Simulation summary

## silicon-containing Σ = 7 (321)[-111] symmetrical tilt boundary in face-centred cubic Rh, substituting for Rh, 1.23 solute atoms per nm²
PBEsol + Landauer transport results
remark: the same calculation in r2SCAN missed its lab check on pure metals' clean boundaries; may not be converged
change in specific resistance relative to the clean grain boundary: -0.011 fΩ m²
RA: 0.496 fΩ m²
⟨R⟩, average electron reflection probability: 53.2 %
G/A (Landauer): 1.073 ×10¹⁵ S/m²

## cubic gallium(III) arsenide in F-43m, As primary knock-on atom (PKA), bonded to 4 Ga, 144-atom cell at 0 K, kicked along [0.17 -1 0.01], 48° from pointing at a bonded neighbour, on a line that passes 1.6 Å from the Ga atom 4.4 Å ahead, one trajectory after a recoil of 15.7 eV
r²SCAN molecular dynamics results
kinetic energy of the primary knock-on atom at 680.5 fs: 0.01 eV

## initially bare a-HfO<sub>2</sub> after replacement of 2.5 O/nm² with F (2 F per O replaced), 1.20 nm² cell
r²SCAN+rVV10 results
remark: a rebuilt layer, which a real surface needn't reach; one patch of a glass that a learned potential made
valence band maximum of the slab's upper half relative to vacuum: -7.18 eV
E<sub>LUMO</sub> − E<sub>vac</sub> for the upper half of the slab: -2.83 eV

## the reaction MoCl4* → MoCl3* + Cl* on Si-terminated tetragonal MoSi2(112)
RPBE//rev-vdW-DF2 results
remark: this method puts whole depositions too far uphill
reaction energy for separately adsorbed reactants and products: -2.29 eV

## gas-phase ion-pair formation e⁻ + ZnMe2(NMe3) → ZnMe(NMe3)⁺ + CH3⁻ + e⁻
B2GP-PLYP-D3(BJ)//ωB97X-D3(BJ) results
remark: not checked against measurements
thermodynamic threshold (T = 0 K): 7.76 eV

## a-InGaZnO<sub>4</sub> at a low density of 5.24 g/cm³, O atom (neighbours Ga at 1.89 Å (which has 4 O), In at 2.12 Å (3 O), In at 2.15 Å (5 O); 3.39 Å from the defect) at an O vacancy (charge 0; the missing O was bonded to 2 In and 2 Zn; nearest metals In at 1.5 Å, Zn at 2.3 Å, In at 2.3 Å, Zn at 3.3 Å and Ga at 3.4 Å)
LAK with a full core hole on r²SCAN geometries results
remark: such values missed their lab check; a learned potential made the glass
O K-edge XAS onset shift vs. the same atom in the defect-free structure: -0.59 eV
E<sub>centroid</sub>(with defect) − E<sub>centroid</sub>(without defect) for the same atom's O K-edge absorption: -0.27 eV

## gas-phase dissociation Ta(O)H(OiPr)2⁺ (rearranged) → TaO(OiPr)2⁺ + H
ωB97M-V//ωB97X-D3(BJ) results
remark: not checked against measurements
energy of dissociation at 0 K: 3.33 eV

## the transition state of the gas-phase ligand exchange TaBr5 + SiH2Cl2 → TaHBr4 + SiHBrCl2, singlet path
ωB97X-D3(BJ) results
length of the Ta-Br bond being cleaved: 2.69 Å
Mayer bond order of the breaking Ta–Br bond: 0.55
length of the Si-H bond being cleaved: 1.68 Å
Mayer bond order of the breaking Si–H bond: 0.43
length of the developing tantalum–hydrogen bond: 1.87 Å
Mayer bond order of the incipient Ta···H bond: 0.46

## monoclinic HZO in Pc, Ag<sub>Hf</sub> defect, an ordered alloy, in its lowest form at each charge
HSE06 hybrid DFT results
remark: the supercell may bias an open shell's anisotropy; not checked against measurements
shift of the defect formation energy on -1.5% hydrostatic volume change, q = -2, Fermi level pinned at the valence band maximum: 127 meV
shift of the defect formation energy on +1.5% hydrostatic volume change, q = -2, Fermi level pinned at the valence band maximum: -124 meV
formation enthalpy change of the defect in charge state -2 with -2% equibiaxial strain in the (001) plane, Fermi energy at the valence-band edge: 69 meV
formation enthalpy change of the defect in charge state -2 with +2% equibiaxial strain in the (001) plane, Fermi energy at the valence-band edge: -121 meV
change in defect formation energy at -1% strain under uniaxial stress along [100], charge state -2, Fermi level at the VBM: -11 meV
change in defect formation energy at +1% strain under uniaxial stress along [100], charge state -2, Fermi level at the VBM: 5 meV

## initially clean α-Al<sub>2</sub>O<sub>3</sub>(0001) surface after adsorption of 10.2 HF molecules per nm², removal of one surface atom as AlF3(g), 1.37 nm² cell
r²SCAN+rVV10 results
remark: not checked against measurements; a rebuilt layer, which a real surface needn't reach; an upper bound
minimum removal energy over the sites sampled, any ligands coming from the surface: 3.82 eV

## gas-phase dissociation CF3CF=CHF → CHF=CF + CF3, parent molecule: (Z)-1,2,3,3,3-pentafluoropropene
CCSD(T)//ωB97X-D3(BJ) results
remark: not checked against measurements
bond dissociation energy at 0 K: 4.72 eV

## reaction H2O* + O* → 2 OH* on N-terminated ε-TaN(10-11)
harmonic transition-state theory on RPBE//rev-vdW-DF2 results
common logarithm of the rate constant of the forward reaction in s⁻¹ per site, at 200 °C and unit coverages: 8.4
common logarithm of the rate constant of the forward reaction in s⁻¹ per site, at 300 °C and unit coverages: 9.1
common logarithm of the rate constant of the forward reaction in s⁻¹ per site, at 400 °C and unit coverages: 9.5
log10 of the site-normalized backward rate constant in s⁻¹ at unit coverages, 300 °C: 5.0